[r2SCAN] NiAl in #221, Ti substituting for Ni at the (110) antiphase boundary, shift vector 1/2[1-11], laterally offset from the ideal fault structure: nearest-neighbor distance of Ti on the site nearest the fault plane = 2.487 Å, Bader charge on Ti in the bulk-like region far from the fault = 0.83 e, distance between Ti and its closest neighboring atom, far from the fault = 2.592 Å, V_rel (far from the fault) = 9.6 Å³
[PBEsol] W in #229, Ti_W at the 1/2⟨111⟩ screw dislocation, b = 1/2⟨111⟩, line direction ⟨111⟩, defect spacing of 8.2 Å along the line: Ti nearest-neighbour distance in bulk = 2.73 Å, Löwdin charge of Ti in the bulk = 0.30 e